Task: estimate the PBEsol+DMFT result for the (010) surface of Co6Ga5Ge in Cmmm (6.0 Å film).
Answer: largest screened d-shell local moment in the paramagnetic phase 0.303 μB, maximum equal-time d-shell moment 1.425 μB and quasiparticle mass renormalisation 1.593

Task: estimate the PBEsol+DMFT result for a (100)-oriented film of CrRh₈ (thickness ≈ 8 Å, indexed as {110} in the underlying cubic cell).
Answer: largest screened d-shell local moment in the paramagnetic phase 0.631 μB, maximum equal-time d-shell moment 2.257 μB and quasiparticle mass renormalisation 1.318

Q: What does PBEsol+DMFT give for a bismuth-for-sulfur substitution (Bi_S) (next to 2 Co, 1 Cr and 1 Mg) in orthorhombic MgCoCrS₄ in Imma, no. 74 (on 1 of 16 sublattice sites)?
A: The largest screened d-shell local moment in the paramagnetic phase is 3.421 μB and the maximum equal-time d-shell moment is 3.611 μB.

Task: estimate the PBEsol+DMFT result for the neutral platinum vacancy (V_Pt) (site 1 of 2) in rhombohedral Pt₄Ni₃ in R3, no. 146 (28-site supercell).
Answer: largest screened d-shell local moment in the paramagnetic phase 0.455 μB and maximum equal-time d-shell moment 1.065 μB

Task: estimate the PBEsol+DMFT result for a zinc-for-cobalt substitution (Zn_Co) (next to 2 Co and 10 Cu) in orthorhombic Co₂PtCu₅ in Cmmm, no. 65 (on 1 of 8 sublattice sites).
Answer: largest screened d-shell local moment in the paramagnetic phase 1.619 μB and maximum equal-time d-shell moment 1.830 μB

Q: What does PBEsol+DMFT give for a rhombohedral VGaO₂(112̄0) slab in R3̄m, no. 166 (film 5.5 angstroms in thickness)?
A: The largest screened d-shell local moment in the paramagnetic phase is 0.256 μB, the maximum equal-time d-shell moment is 1.690 μB and the quasiparticle mass renormalisation is 1.287.

Task: estimate the PBEsol+DMFT result for monoclinic Mn₃Al₉Ga in Cc, no. 9 (widely separated impurity pair).
Answer: largest screened d-shell local moment in the paramagnetic phase 1.131 μB and maximum equal-time d-shell moment 2.201 μB

Q: What does PBEsol+DMFT give for hexagonal Hf₃RhAu₂Al₃ in P6̄2m, no. 189?
A: The largest screened d-shell local moment in the paramagnetic phase is 0.000 μB, the maximum equal-time d-shell moment is 1.172 μB and the quasiparticle mass renormalisation is 1.007.

Task: estimate the PBEsol+DMFT result for the (110) surface of ScNiCu in I4mm (9.0 Å film).
Answer: largest screened d-shell local moment in the paramagnetic phase 0.072 μB, maximum equal-time d-shell moment 0.983 μB and quasiparticle mass renormalisation 1.115

Task: estimate the PBEsol+DMFT result for tetragonal CoPt₅Ni₄ in P4/mmm, no. 123.
Answer: largest screened d-shell local moment in the paramagnetic phase 1.250 μB and maximum equal-time d-shell moment 1.784 μB

Task: estimate the PBEsol+DMFT result for a cobalt-for-aluminum substitution (Co_Al) in tetragonal Pt₂CuAl in P4/mmm, no. 123 (on 1 of 8 sublattice sites).
Answer: largest screened d-shell local moment in the paramagnetic phase 1.888 μB and maximum equal-time d-shell moment 1.993 μB

Q: What does PBEsol+DMFT give for a silicon-for-arsenic substitution (Si_As) (site 2 of 3) in orthorhombic La₂VRh₃As₄ in C222, no. 21 (on 1 of 12 sublattice sites)?
A: The largest screened d-shell local moment in the paramagnetic phase is 1.757 μB and the maximum equal-time d-shell moment is 2.504 μB.

Task: estimate the PBEsol+DMFT result for cubic LaCo₂ in Fd3̄m, no. 227.
Answer: largest screened d-shell local moment in the paramagnetic phase 0.380 μB and maximum equal-time d-shell moment 1.490 μB

Task: estimate the PBEsol+DMFT result for the (110) surface of Ti2CrIr in Fm-3m (8.6 Å film).
Answer: largest screened d-shell local moment in the paramagnetic phase 3.762 μB and maximum equal-time d-shell moment 3.957 μB

Task: estimate the PBEsol+DMFT result for the neutral oxygen vacancy (V_O) (site 1 of 3) in orthorhombic lithium manganese silicate (Li₂MnSiO₄) in Pmn2₁, no. 31 (32-site supercell).
Answer: largest screened d-shell local moment in the paramagnetic phase 4.838 μB and maximum equal-time d-shell moment 4.855 μB

Q: What does PBEsol+DMFT give for a ruthenium-for-vanadium substitution (Ru_V) in tetragonal ZnV₂O₄ in I4₁/amd, no. 141 (on 1 of 8 sublattice sites)?
A: The largest screened d-shell local moment in the paramagnetic phase is 1.847 μB and the maximum equal-time d-shell moment is 2.114 μB.

Task: estimate the PBEsol+DMFT result for Sr2La2CoTe2O12 in R-3.
Answer: largest screened d-shell local moment in the paramagnetic phase 2.855 μB and maximum equal-time d-shell moment 2.884 μB

Q: What does PBEsol+DMFT give for cubic HfNb₃Rh₁₂ in Im3̄m, no. 229?
A: The largest screened d-shell local moment in the paramagnetic phase is 0.047 μB, the maximum equal-time d-shell moment is 1.706 μB and the quasiparticle mass renormalisation is 1.139.

Q: What does PBEsol+DMFT give for the neutral sulfur vacancy (V_S) in monoclinic MnIn₂S₂Se₂ in C2, no. 5 (35-site supercell)?
A: The largest screened d-shell local moment in the paramagnetic phase is 4.795 μB and the maximum equal-time d-shell moment is 4.817 μB.

Task: estimate the PBEsol+DMFT result for a neutral O interstitial in Ni7Zn in Fm-3m (32-atom cell).
Answer: largest screened d-shell local moment in the paramagnetic phase 0.267 μB and maximum equal-time d-shell moment 1.036 μB

Q: What does PBEsol+DMFT give for MoIr5 in Amm2?
A: The largest screened d-shell local moment in the paramagnetic phase is 0.060 μB, the maximum equal-time d-shell moment is 1.756 μB and the quasiparticle mass renormalisation is 1.010.

Task: estimate the PBEsol+DMFT result for an orthorhombic PtNiCu₃(010) slab in Imm2, no. 44 (film 3.5 angstroms in thickness).
Answer: largest screened d-shell local moment in the paramagnetic phase 0.705 μB, maximum equal-time d-shell moment 1.026 μB and quasiparticle mass renormalisation 2.122

Task: estimate the PBEsol+DMFT result for As substituting for Sn in A15 V3Sn in Pm-3n (1 in 8).
Answer: largest screened d-shell local moment in the paramagnetic phase 0.404 μB and maximum equal-time d-shell moment 1.958 μB

Q: What does PBEsol+DMFT give for a neutral nickel antisite on the platinum site (Ni_Pt) (next to 6 Ni and 6 Pt) in monoclinic CoPt₄Ni₃ in C2/m, no. 12 (24-site supercell)?
A: The largest screened d-shell local moment in the paramagnetic phase is 1.711 μB and the maximum equal-time d-shell moment is 1.949 μB.